| compound | symmetry | system | theory | remark | result |
|---|---|---|---|---|---|
| TiS2 | P63mc | holes | r²SCAN + spin-orbit coupling | The undoped crystal's own electrons and holes change the coefficient by 10 μV/K or more up to 10¹⁸ per cm³ at 300 K, up to 10²⁰ at 600 K and up to 10²⁰ at 900 K, and the second set's often at heavier doping and lower temperature too. Those values hang on the gap, and on giving electrons and holes the same relaxation time. r2SCAN usually makes a gap too narrow. HSE06 gives these bands a gap of 0.68 eV | Seebeck coefficient at 600 K (doping 1e+18 per cm³) 91 μV/K; Seebeck coefficient at 600 K (doping 1e+19 per cm³) 133 μV/K; Seebeck coefficient at 600 K (doping 1e+20 per cm³) 171 μV/K; Seebeck coefficient at 600 K (doping 1e+21 per cm³) 72 μV/K |
| Zn<sub>4</sub>TeSe<sub>3</sub> | R3m | negative charge carriers (e⁻) | HSE06 + spin-orbit coupling | - | Seebeck coefficient at 600 K (doping 1e+18 per cm³) -331 μV/K; Seebeck coefficient at 600 K (doping 1e+19 per cm³) -152 μV/K; Seebeck coefficient at 600 K (doping 1e+20 per cm³) -46 μV/K |